Computed values

Experiment gives CuAlS2 (chalcopyrite, I-42d) a band gap of 3.5 eV (298 K). Calculations on CuAlS$_2$ [P$\bar{4}$2m, no. 111] with hybrid DFT (HSE06) yield a theoretical band gap of 3.02 eV.